Simulation summary

Q: What does PBE+D3(BJ) give for a two-dimensional structure of tetragonal iron(II) telluride in P4/nmm (4-layer slab)?
A: The density of states within about 0.2 eV of the Fermi level is 0.625 states/eV per atom, the spin polarisation near the Fermi level is 22.27 % and the largest spin moment on one atom is 1.983 μB.

Q: What does r2SCAN meta-GGA give for a neutral C interstitial in Cu3Au-type Au₃Pd (supercell of 32 atoms)?
A: The density of states within about 0.4 eV of the Fermi level is 0.294 states/eV per atom.

Task: estimate the rev-vdW-DF2 result for a two-dimensional structure of trigonal AlBCO in P3m1 (3-layer slab) (remark: doubtful).
Answer: ionization potential 3.3 eV

Task: estimate the DFT (PBE) result for Ta incorporated on the Nb sublattice in Cr3Si-type Nb₃Pt (on 1 of 24 sublattice sites) (remark: doubtful: it includes the strain energy of another functional's geometry).
Answer: substitution energy -0.1 eV

Q: What does PET-OMAD-S+D3(BJ) (machine-learned potential) give for a two-dimensional structure of Se₃Te₅W₄?
A: The energy of formation is 0.0 eV per atom.

Task: estimate the optB88-vdW result for a neutral Li interstitial in hexagonal MoSe₄W in P6̄m2 (supercell of 24 atoms) (remark: doubtful).
Answer: net spin moment of the cell 0.196 μB and largest spin moment on one atom 0.067 μB

Q: What does r2SCAN meta-GGA give for a (001)-oriented surface of monoclinic nickel diphosphide (7.3 Å thin film)?
A: The surface energy is 1.8 J/m².

Task: estimate the PET-MAD-S 1.6 (machine-learned potential) result for trigonal Ag₉Ga₂Sn in P3̄m1.
Answer: volume 18 Å³ per atom